| Compound | Symmetry | System | Method | Remark | Result |
|---|---|---|---|---|---|
| amorphous indium gallium oxide with an atomic In:Ga ratio of 3:1 | - | O atom (bonded to 4 In; 3.56 Å from the defect) at an O vacancy (charge 0; the missing O was bonded to 3 In and 1 Ga; nearest metals In at 1.5 Å, In at 2.4 Å, Ga at 2.5 Å, In at 2.6 Å and In at 2.8 Å) | HSE06 on r2SCAN geometries | such values missed their lab check; a learned potential made the glass; it may ionize in a larger cell; includes a lasting rearrangement of the glass | ¹⁷O C_Q 1.29 MHz |
| tantalum phosphide | I4$_{1}$md | free-standing 1.14 nm thick (001) film, 8 atomic layers, unlike faces with the top one Ta-terminated, with 9 F atoms/nm² adsorbed in an ordered layer on the top face, 300 K, current along the more conductive in-plane <100> axis | PBEsol on rescaled r2SCAN geometries | not checked against measurements; for the clean film: functionals differ widely on its moments | ballistic conductance normalised by that of the bare film for the same transport direction 0.705 |
| zinc-blende GaAs | F-43m | S on As's site next to a vacancy of Ga, net spin 1 μB at charge -1 and 0 μB at charge -2 | HISS | such values missed their lab check | lattice relaxation energy in charge state -1, starting from the relaxed structure of charge state -2 0.24 eV; Huang-Rhys parameter for charge state -1, from the relaxed geometry of charge state -2 18; effective mode energy in charge state -1, one-dimensional -1/-2 configuration coordinate 12 meV; lattice relaxation energy in charge state -2, starting from the relaxed structure of charge state -1 0.38 eV; Huang-Rhys parameter for charge state -2, from the relaxed geometry of charge state -1 27; effective mode energy in charge state -2, one-dimensional -1/-2 configuration coordinate 14 meV |
| Si at the Ir(111)/TaN(0001) coincidence interface with N-terminated WC-type TaN | - | one solute atom per 1.02 nm², matched at 16:13 surface cells, rotated by 13.9°, TaN strained by 2.7% and 2.7% | RPBE | the same calculation in r2SCAN missed its lab check; an idealized interface, with no sites tried inside the TaN; the fracture surfaces are metastable | Rice-Wang ΔW$_{sep}$ per solute, solute retained on the cleaved TaN surface (< 0 embrittling) 0.66 eV |
| interfacial diffusion of F along the N-terminated Cu(111)–TiN(111) coincidence boundary | - | matched at 4:3 surface cells, rotated by 30°, TiN strained by -2.4% and -2.4% | RPBE | the same calculation in r2SCAN missed its lab check; an idealized interface; some host atoms leave their sites in the lowest form | segregation energy relative to the most stable site in bulk Cu (negative = favourable) -0.91 eV |
| bare monoclinic HfO2(001) | - | surface Hf atom (bonded to 4 O, and to N of the adsorbate; 0.8 Å below the adsorbate-free surface's top heavy atom) beside reacted SiMe3(NHSiMe3) (split into C3H10NSi (on Hf) and C3H9Si (on O)), coverage 0.95 per nm² | r2SCAN ΔSCF on r2SCAN+rVV10 geometries | its lab check passed, but had no case like this; the surface is metastable, as it has a lower form; other products may be lower; less sure for a transition metal in a compound | Hf 4f7/2 core-level shift with respect to the substrate line -0.04 eV; initial-state contribution to the Hf 4f7/2 core-level shift relative to the substrate peak -0.14 eV; final-state relaxation term in BE(Hf 4f7/2) − BE(substrate Hf 4f7/2) 0.10 eV |
| α-cristobalite SiO$_{2}$(101) surface with 4.9 single silanol groups per nm² | - | Ge atom (in GeH3O3; bonded to 2 H and O, and to O of the surface) of the adsorbed product of the step O-GeH3* + O3 → O-GeH2(OOOH)* (earlier: Ge2H6 binds at O-H and loses GeH3 as GeH4; GeH3 = germyl), coverage 0.61 per nm² | PBEsol ΔSCF on r2SCAN+rVV10 geometries | not checked against measurements; a 3p hole stands in for the 3d one; the product may have lower forms | Ge 3d5/2 core-level shift (CLS) from the line of Ge with bonds to 3 H and to Ge in gas-phase Ge$_{2}$H$_{6}$ 1.14 eV |
| gaseous GaMe2(nBu) | - | name: butyldimethylgallium | binary-encounter-Bethe (BEB) theory on Hartree-Fock orbitals with an ωB97M-V threshold | this method missed its lab check | maximum of the total ionization cross section σ$_{ion}$(E) for electron collisions 19.7 Å² |
| a-In$_{2}$O$_{3}$ | - | O atom (bonded to 3 In; 3.60 Å from the defect) at an O vacancy holding one H (charge +1; as H on metal; the missing O was bonded to 4 In; nearest metals In at 2.2 Å, In at 2.3 Å, In at 2.3 Å, In at 2.6 Å and In at 3.9 Å) | DFT (r2SCAN) | such values missed their lab check; a learned potential made the glass | ¹⁷O C_Q 4.97 MHz; electric field gradient asymmetry parameter 0.33 |
| gaseous Zr(OMe) | - | name: methoxozirconium | binary-encounter-Bethe (BEB) theory on G0W0 levels//ωB97X-D3(BJ) | not checked against measurements | maximum of the total ionization cross section σ$_{ion}$(E) for electron collisions 12.0 Å²; electron energy at the ionization cross section maximum 58 eV |
| gaseous Ti(OMe)4(OMe2) | - | name: (dimethyl ether)tetramethoxotitanium | G0W0@ωB97X-D3(BJ)//ωB97X-D3(BJ) | not checked against measurements | binding energy of occupied level 13, counted from the highest, with levels of like energy grouped 15.3 eV; binding energy of occupied level 14, counted from the highest, with levels of like energy grouped 15.3 eV; binding energy of occupied level 15, counted from the highest, with levels of like energy grouped 16.5 eV; binding energy of occupied level 16, counted from the highest, with levels of like energy grouped 16.7 eV; binding energy of occupied level 17, counted from the highest, with levels of like energy grouped 21.4 eV; binding energy of occupied level 18, counted from the highest, with levels of like energy grouped 21.4 eV |
| amorphous indium gallium zinc oxide with an atomic ratio of In:Ga:Zn = 1:4:1 | - | O atom (bonded to 2 Ga and 1 Zn; 2.55 Å from the defect) at interstitial H (charge -1; as H on metal; nearest metals Zn at 1.7 Å, In at 1.8 Å, Ga at 2.8 Å, Ga at 2.9 Å and Ga at 3.4 Å) | DFT (r2SCAN) | not checked against measurements; a learned potential made the glass; usually not the lowest form at this charge; without the cell's charged background, about 0.2 eV higher per unit of positive charge; with the core hole its sign may differ | O 1s XPS binding energy shift (initial-state approximation) referenced to the mean of all O sites in the defect-free film -0.34 eV; O 1s BE shift (initial state only, same atom, defective minus pristine) -0.31 eV |
| reactant-complex minimum on the gas-phase potential energy surface for the oxidative addition IrCl3 + Si2H6 → Ir(SiH3)2Cl3 | - | triplet | r2SCAN-D4//ωB97X-D3(BJ) | not checked against measurements; strong spin-orbit coupling is left out | 298 K enthalpy referenced to the isolated reactants -141.6 kJ mol⁻¹ |
| Ti-substituted Pca2₁ HfO$_{2}$, 12.5% of cation sites | - | (111) film at +2% biaxial strain, one quasi-random Hf28Ti4O64 cell, uniform polarization reversal with oxygen crossing the cation planes, through Pbcm | HSE06 on r2SCAN+rVV10 geometries | - | calculated electronic band gap (at the transition state) 4.5 eV |
| rearranged form of bare β-Si3N4(0001), after adsorbing 2.7 H per nm² | - | removal of one surface atom as NH3(g), 1.50 nm² cell | RPBE//r2SCAN+rVV10 | not checked against measurements; an upper bound | removal energy at the easiest site found, with any ligands taken from the surface 5.65 eV |
| normal Ge–Ge bond with one extra F near the interface of Ge(001) with nitrided GeO$_{2}$ | - | 1.1 Å into the Ge from interface 2 | hybrid DFT (HSE06) | one site in one model | net spin moment, q = 0 1 μ_B; closest-neighbor bond length of the F atom, to Ge, charge state 0 1.872 Å; q$_{IAO}$(F), charge state 0 -0.53 e; peak single-atom spin from Hirshfeld population analysis, on Ge, in the 0 charge state 0.25 μ_B |
| elementary step Ti(N(CH$_{3}$)$_{2}$)4* → Ti(N(CH$_{3}$)$_{2}$)3* + N(CH$_{3}$)$_{2}$* on an H-precovered (13.2 nm⁻²) Si-terminated C54-TiSi$_{2}$(111) slab | - | 1.82 nm² cell | rev-vdW-DF2 | this method missed its lab check on clean surfaces' barriers; the surface itself rearranges; the layer rearranges into a lower form than its reference; the layer has a lower arrangement that the search missed; counts from the reactant's rearranged layer; the top may be too high, as its layer is in a higher form than the reactant's; the search may have missed a lower arrangement of the layer; may include a further rebuilding of the surface | reaction barrier measured from the adsorbed reactant 1.31 eV |
| Zn$_{2}$SnO$_{4}$ (P$_{4122}$) with Ce replacing 6.25% of the Zn atoms, i.e. 1.5×10²¹ Ce atoms per cm³ | - | periodic array of neutral dopants, site beside 4 O, at the undoped r2SCAN lattice, site symmetry 2, no spin-orbit coupling | HSE06 on r2SCAN geometries | not checked against measurements | penetration of the Fermi level into the conduction band of the impurity-free host with as many electrons in a uniform positive background 1.439 eV |
| a single Al adatom on Ta(110) under 1.5% of biaxial compression | - | - | DFT-PBEsol | not checked against measurements | minimum activation energy for surface diffusion by hopping 0.334 eV |
| HfZrO4 | P21 | Ag on Zr's site, an ordered alloy | r2SCAN with HSE06 band edges | - | highest thermodynamically stable charge state 1 e; minimum stable charge state -3 e |
| decomposition of adsorbed SiH$_{2}$I$_{2}$ to adsorbed SiHI$_{2}$ and adsorbed H on silicon-terminated Mo$_{3}$Si(110) with 8.9 preadsorbed silicon atoms per square nanometer | - | 1.35 nm² cell | optB88-vdW//rev-vdW-DF2 | not checked against measurements; an adsorbed state may be short-lived | reaction energy for separately adsorbed reactants and products -0.74 eV |
| Al(CH3CH(CH2)CH3)3 adsorbed on Al/Ni-terminated NiAl(110) precovered with 1.2 iPr-amd per nm² | - | 1.64 nm² cell, iPr-amd: N,N'-diisopropylacetamidinate | rev-vdW-DF2 | this method missed its lab check on clean surfaces; it may split as it lands | ΔE$_{ads}$ (negative for stable adsorption) -0.55 eV |
| fluorinated anatase TiO2(101), with 5.2 terminal F and 5.2 bridging F per nm², after adsorbing 1.7 HF per nm² | - | 1.16 nm² cell | r2SCAN+rVV10 | a rebuilt layer, which a real surface needn't reach; from a provisional projection | average ICOHP per intact O–Ti backbond prior to modification, for raised surface O coordinated to 2 added H -3.85 eV; ⟨ICOHP⟩ of intact O–Ti back bonds after modification (lifted surface O carrying 2 added H) -2.66 eV |
| bond scission of adsorbed NHN that gives N$_{2}$* and H* on iridium (100) | - | - | rev-vdW-DF2 | this method missed its lab check | reaction barrier measured from the adsorbed reactant 0.96 eV |
| a single Au adatom on bare MgO(100) | - | - | HSE06//r2SCAN+rVV10 | the same calculation in r2SCAN+rVV10 missed its lab check on barriers | minimum activation energy for surface diffusion by hopping 0.317 eV |
| bond scission of adsorbed CHCCHCHCC that gives CCCHCHCC* and H* on rhodium (100) | - | - | r2SCAN+rVV10//rev-vdW-DF2 | the same calculation in rev-vdW-DF2 missed its lab check | reaction barrier measured from the adsorbed reactant 0.75 eV |
| one Xe atom on free-standing monolayer 1H-MoS2 with a hole of one ring (three Mo and three S columns) | - | in its physisorption well | HSE06-D3(BJ) on r2SCAN+rVV10 geometries | - | calculated gap between the highest occupied and lowest unoccupied states at Γ for a sheet supercell of 72 atoms 0.69 eV |
| substrate-free cubic CeO$_{2}$ film (Fm-3m fluorite phase, (100) orientation, 6 cation layers) | - | with 3 HF taken up on each face per 29 Å² cell | r2SCAN+rVV10 | not checked against measurements; some molecules are loosely bound and turn easily; sensitive to the arrangement of H; the k-mesh can miss a band edge | two-surface average ionization energy (IE) 7.73 eV; EA (average of both surfaces) 5.66 eV; calculated electronic band gap (counting any surface states) 2.1 eV |
| low-density a-InGaZnO$_{4}$ (ρ = 5.53 g/cm³) | - | O atom (neighbours Ga at 1.85 Å (which has 4 O), Ga at 1.87 Å (4 O), In at 2.21 Å (5 O); 2.94 Å from the defect) at an O vacancy (charge 0; the missing O was bonded to 2 In and 1 Ga; nearest metals Ga at 1.8 Å, In at 1.8 Å, In at 2.7 Å, Ga at 2.9 Å and Zn at 3.3 Å), 1 eV broadening, energy scale calibrated to ZnO's measured peak | LAK with a full core hole on r2SCAN geometries | such values missed their lab check; a learned potential made the glass | X-ray absorption onset E$_{onset}$ at the O K edge (0.25 Mb criterion) 532.13 eV; normalized first moment of the O K-edge XAS spectrum over 528–548 eV 538.77 eV; photon energy of the 1st of 4 absorption maxima at the oxygen K edge 534.7 eV; hν at the 2nd of 4 O K-edge absorption maxima 539.0 eV; O K-edge XANES peak position (peak 3 of 4) 542.3 eV; oxygen K-edge absorption peak energy (4th of 4 peaks) 545.3 eV |
| the gas-phase ligand exchange Zr(N(CH3)2)4 + SiH2Cl2 → Zr(N(CH3)2)3Cl + SiH2ClN(CH3)2 | - | - | transition-state theory with Eckart tunneling on PW6B95-D3(BJ)//ωB97X-D3(BJ) | not checked against measurements; overstated, as the saddle lies below the reactants | log10 k at 100 °C (high-pressure limit, k in cm³ molecule⁻¹ s⁻¹) -10.9; log10 k at 200 °C (high-pressure limit, k in cm³ molecule⁻¹ s⁻¹) -12.1; log10 k at 300 °C (high-pressure limit, k in cm³ molecule⁻¹ s⁻¹) -12.8; log10 k at 400 °C (high-pressure limit, k in cm³ molecule⁻¹ s⁻¹) -13.3 |
| amorphous indium gallium zinc oxide with an atomic ratio of In:Ga:Zn = 1:3:2 | - | Zn atom (bonded to 4 O; 3.84 Å from the defect) at interstitial H (charge +1; as a hydroxyl; nearest metals Ga at 2.4 Å, Zn at 2.6 Å, In at 3.0 Å, Ga at 3.1 Å and Zn at 3.3 Å) | HSE06 on r2SCAN geometries | such values missed their lab check; a learned potential made the glass | ⁶⁷Zn quadrupole coupling constant (C_Q) 19.8 MHz |
| reaction of MoO$_{2}$Cl$_{2}$ with PH$_{3}$ to form MoO$_{2}$(PH$_{2}$)Cl and HCl in the gas phase | - | - | ωB97X-D3(BJ) | - | entropy of reaction at 298 K and 1 bar 2.9 J/(mol K); zero-point energy correction to the reaction enthalpy -3.9 kJ mol⁻¹ |